crystal & case & theory & remark & ²⁹Si isotropic hf coupling (A$_{xx}$ + A$_{yy}$ + A$_{zz}$)/3 [MHz] & anisotropic part b of the silicon-29 hyperfine interaction (where A∥ = a + 2b) [MHz] \\
\hline
diamond cubic Si & Ni on a lattice site (Ni$_\text{Si}$), charge -1, spin 1/2, about Cs symmetry, nucleus: Si with 1 Ni at 2.24 Å and 3 Si at 2.30 to 2.38 Å, 2.24 Å from the atom with the most spin & PBEsol on HSE06 geometries & not the lowest state that a search found; the ground state is unsure; the isotropic part lacks core polarization & 7.49 & 0.61 \\